Calculated properties

When the gas-phase ReF6···Al(C2H5)3 adduct formed prior to ligand exchange to Re(C2H5)F5 and Al(C2H5)2F (doublet) is calculated with ωB97X-D3(BJ), the entropy relative to the separated reactants at 298 K and 1 bar is -150.5 J/(mol K), the Σq_Hirshfeld (atoms of reactant 1) is 0.22 e and the net spin population on the first reactant fragment is 1.00.